At the r²SCAN level, the Σ3 (111)[1-10] symmetric tilt CSL boundary in CsCl-type IrAl with Ir substituted by Zn (area per solute atom of 0.62 nm²) (remark: not checked against measurements) shows a lowest segregation energy, referenced to a substitutional site in bulk IrAl (negative values favour segregation) of -1.21 eV.